Simulation summary

- BiSbSeTe2 in Cm, 2D sheet, N = 2 layers: HSE06+D3(BJ) (remark: doubtful) electron affinity 4.38 eV
- Cd2SnO4(010) in C2/m, 8.2 Å thick: HSE06 computed smallest direct gap 2.230 eV
- AuSb3Se3 in P21/m, Si substituting for Sb (next to 2 Au and 3 Se), 1 in 12: PBEsol density of states within about 0.4 eV of the Fermi level 0.345 states/eV per atom
- Rb2PtH6 in Fm-3m: PET-MAD-S 1.6 (machine-learned potential) volume 17.0 Å³/atom
- YScSi3Ge3 in C2/m: r²SCAN+SOC (remark: doubtful: it includes the strain energy of another functional's geometry) energy of mixing from Y2Si3Ge3 and Sc2Si3Ge3 in the C2/m structure 17.53 meV/atom
- CoPdNi2 in P-6m2: EAM (force field) (remark: without LO-TO splitting) highest zone-center phonon 293 cm-1
- Sr2CaAs2O8 in R-3m: PBEsol formation energy -2.35 eV/atom
- ZnMoN2(11-20) in P63/mmc, 4.3 Å thick: HSE06 computed band gap 0.72 eV
- Y2Ni4GeAs3 in P-4m2: r²SCAN density of states within about 0.4 eV of the Fermi level 0.471 states/eV per atom
- Ti2Co3Al(100) in Cmmm, 6.2 Å thick: r²SCAN+rVV10 (remark: doubtful) magnetic moment 0.20 μB/atom
- La5Ag4Al in P4/mmm, (101) surface, 11.0 Å film: r²SCAN+SOC density of states within about 0.2 eV of the Fermi level 0.913 states/eV per atom
- kaliochalcite (KH3Cu2S2O10), neutral Cu vacancy defect, supercell size: 36 atoms: PBEsol net spin moment of the cell 1 μB, largest spin moment on one atom 0.490 μB
- Hf3TaS2Se6 in P2/m, 2D sheet, 1L nanosheet: rVV10 formation energy -1.12 eV/atom
- AgBiSF2(100) in Cmcm, 7.6 Å thick: HISS+SOC ionization potential 7.33 eV
- Ni2CuAl(100) in I-4m2, 5.3 Å thick: PBEsol density of states within about 0.2 eV of the Fermi level 0.784 states/eV per atom
- MgLaNO in Pmc21: r²SCAN computed band gap 1.37 eV
- ordered AgCl0.5Br0.5(100) in Fmm2, 16.8 Å thick: AM05 computed band gap 1.81 eV
- Ag2Cu3 in P42/m, Cd substitutional on Cu (next to 6 Ag and 6 Cu), 1/18 substitution: SevenNet-0 (machine-learned potential) substitution energy -0.07 eV
- Mo2Ru4CuAl in R-3m: SevenNet-l3i5 (machine-learned potential) formation energy -0.23 eV/atom
- Cs2NaVO4 in P21/m, neutral Cs vacancy defect (7-fold site), supercell size: 32 atoms: r²SCAN+D3(BJ)-ATM net spin moment of the cell 1 μB, largest spin moment on one atom 0.146 μB
- reidite (ZrSiO4) in I41/a, vanadium substitutional on Si, 1/4 substitution: GAM computed gap between filled and empty levels 0.180 eV
- TaWSi4(110) in P4/mmm, 6.8 Å thick: r²SCAN+SOC surface energy 2.38 J/m2
- CaTaGe in P4/nmm, (101) surface, 14.3 Å film: r²SCAN surface energy 1.73 J/m2
- Co4Al3Si in R3: r²SCAN volume 11.4 Å³/atom